Simulation summary

GGA-PBEsol gives MgZn2S2Se (P3m1) a C13 of 41.70 GPa, a C33 of 117.4 GPa and a C44 of 18.59 GPa.
GGA-PBEsol predicts that PdNiBi2 (P-3m1) has a C13 of 89.21 GPa, a C33 of 148.3 GPa and a C44 of 48.30 GPa.